Computed values

| Compound | Space group | System | Functional | Remark | Result |
|---|---|---|---|---|---|
| ZrTa₃Ga₂ | No. 42 | (110) facet, film 4.5 angstroms in thickness | AM05 | - | work function 3.77 eV |
| RbTiSe₂ | - | (001)-oriented film, ca. 8 Å thick, in the ordered crystal's own setting, outermost Se sites occupied by S | PBEsol | - | ionization potential 3.77 eV |
| Sc6Ir5Pt | Cmmm | neutral Sc-on-Ir antisite (site 3 of 3), 36-atom cell | r²SCAN | - | density of states within about 0.4 eV of the Fermi level 0.446 states/eV per atom |
| MgGeO₃ ilmenite | - | Te at the Mg position (Te_Mg), 1/8 substitution | BLYP+D3(BJ)-ATM | - | substitution energy 9.32 eV |
| CaTi2O4-type FeCr₂O₄ | - | neutral Cr-on-Fe antisite defect (Cr_Fe), 42-atom host supercell | PBEsol | - | density of states within about 0.4 eV of the Fermi level 0.406 states/eV per atom; spin polarisation near the Fermi level -25.34 %; net spin moment of the cell 0.156 μB; largest spin moment on one atom 3.355 μB |
| BeZnS₂ | No. 8 | - | PBEsol | - | lattice constant a 6.247 Å; lattice constant b 3.608 Å; lattice constant c 6.276 Å; density 3.446 g/cm³; mean distance to the nearest neighbour 2.152 Å; mean distance from S to its 4 nearest neighbours 2.216 Å |
| BaW4O12 | Im-3m | Ti substituting for W, 1 in 8 | r²SCAN | - | lattice constant a 7.723 Å; mean distance from the doped site to its 6 nearest neighbours 1.980 Å; change in volume per atom 0.022 % |
| Ti₄SnTe₈ | No. 216 | - | HSEsol | - | magnetic moment 0.16 μB/atom |
| AuZn₅ | No. 189 | Al at the Zn position (Al_Zn) (next to 3 Au and 9 Zn), 20% Al-doped | r²SCAN | doubtful | change in volume per atom 2.885 % |
| CuBS₂ | No. 122 | Ti at the Cu position (Ti_Cu), 25% Ti-doped | r²SCAN | - | lattice constant a 5.126 Å; lattice constant c 8.837 Å; mean distance from the doped site to its 4 nearest neighbours 2.394 Å; change in volume per atom 3.173 % |
| paolovite (Pd₂Sn) | - | (010) facet, film 6.5 angstroms in thickness | r²SCAN | - | mean distance to the nearest neighbour 2.690 Å; distance between the film's outermost nuclei 4.637 Å; shortest distance between two atoms 2.666 Å |
| ScV₃O₆ | No. 146 | - | PET-OMat-S (machine-learned potential) | - | transverse speed of sound in a polycrystal 3.864 km/s; elastic Debye temperature 580.7 K |
| Ni₂AuZn | No. 123 | neutral Zn-on-Au antisite defect (Zn_Au), 32-atom host supercell | r²SCAN | - | density of states within about 0.4 eV of the Fermi level 0.750 states/eV per atom; spin polarisation near the Fermi level -47.69 %; net spin moment of the cell 4.58 μB; largest spin moment on one atom 0.348 μB |
| Co2Pt2Ni5 | C2/m | - | PBEsol | - | longitudinal speed of sound in a polycrystal 5.494 km/s; transverse speed of sound in a polycrystal 2.919 km/s; elastic Debye temperature 429.5 K |
| Bi₂SbSe₃ | No. 164 | neutral interstitial Bi (Biᵢ), 36-atom simulation cell, with respect to the elemental phases | PBEsol+D3(BJ) | doubtful: it includes the strain energy of another functional's geometry | formation energy 1.30 eV |
| Cu₂InAlSe₄ | No. 42 | - | r²SCAN | - | volume 23.0 Å³/atom |